Formula; Space group; Method; Result
IrPd5As; P4/mmm; r2SCAN; "density of states within about 0.2 eV of the Fermi level 0.726 states/eV per atom; spin polarisation near the Fermi level -29.29 %; largest spin moment on one atom 1.073 μB"
TiMo5; P4/mmm; r2SCAN; "density of states within about 0.2 eV of the Fermi level 0.502 states/eV per atom; Drude plasma energy (mean over directions) 6.457 eV; Drude plasma energy (in the basal plane) 6.739 eV; Drude plasma energy (along c) 5.851 eV; resistivity times mean free path, ρλ (mean over directions) 9.114 10⁻¹⁶ Ω m²; resistivity times mean free path, ρλ (in the basal plane) 8.550 10⁻¹⁶ Ω m²"